Simulation summary

crystal & space group & functional & result \\
\hline
WTi3SSe7 & P3m1 & r²SCAN+D3(BJ) & electronic density of states near the Fermi level (within about 0.4 eV) 0.340 states/eV per atom \\
RhZnAl4 & I41/amd & DFT-PBEsol & electronic density of states near the Fermi level (within about 0.4 eV) 0.376 states/eV per atom; Hill-averaged shear modulus G$_{H}$ 43.60 GPa; Young's modulus E in the Hill approximation 114.2 GPa; elastic stiffness constant C$_{11}$ 139.7 GPa; elastic stiffness constant C$_{12}$ 78.32 GPa; elastic stiffness constant C$_{13}$ 76.33 GPa \\